Computed values

Compound; Case; Method; Remark; ⁷¹Ga quadrupolar coupling constant C_Q [MHz]; EFG asymmetry parameter η
a-InGaZnO (In:Ga:Zn = 1:1:2); "Ga atom (bonded to 4 O; 3.43 Å from the defect) at an O vacancy (charge +2; the missing O was bonded to 1 In and 2 Ga; nearest metals In at 2.2 Å, Ga at 3.0 Å, Ga at 3.0 Å, Zn at 3.1 Å and Ga at 3.4 Å)"; DFT-r2SCAN; "such values missed their lab check; a learned potential made the glass"; 21.2; 0.18